crystal; space group; functional; result
Hf-Ru-Rh-In compound HfRuRhIn; P4̄3m, no. 215; DFT-r2SCAN; energy relative to the F-43m order -8.787 meV/atom
V-Mn-Fe-Ga compound VMnFeGa; P4₂22, no. 93; DFT-PBEsol; "energy relative to the F-43m order -11.81 meV/atom; Poisson's ratio (Hill average) 0.282; longitudinal speed of sound in a polycrystal 6.847 km/s; transverse speed of sound in a polycrystal 3.773 km/s; elastic Debye temperature 554.9 K"